| compound | space group | theory | average volume per atom [Å³/atom] |
|---|---|---|---|
| Li2ZrS3 | C2/m | DFT-PBE | 18.1 |
| monoclinic Ca2 Ge2 Ni1 | C2/m | DFT-r2SCAN | 20.7 |
| cubic Cl6 Cs3 Lu1 | Fm3̄m | r2SCAN0 | 39.3 |
| orthorhombic F6 K1 Lu1 Pb1 | Cmc2₁ | DFT-PBE | 15.7 |